{"formula": "the reaction Ru(Me-amd)2(CO)2* + H* → Ru(Me-amd)(CO)2* + HMe-amd* on Ru(0001) precovered with 10.1 H per nm²", "case": "1.59 nm² cell, HMe-amd: N,N'-dimethylacetamidine, Me-amd: N,N'-dimethylacetamidinate", "xc": "harmonic transition-state theory on rev-vdW-DF2", "remark": "this method missed its lab check on clean surfaces' barriers; the search may have missed a lower arrangement of the layer; the barrier may be too low, as DFT didn't follow the whole path; may be too fast, as any rise to the separated fragments isn't counted", "common logarithm of the rate constant of the forward reaction in s⁻¹ per site, at 200 °C and unit coverages": 0.9, "common logarithm of the rate constant of the forward reaction in s⁻¹ per site, at 300 °C and unit coverages": 3.4, "common logarithm of the rate constant of the forward reaction in s⁻¹ per site, at 400 °C and unit coverages": 5.2}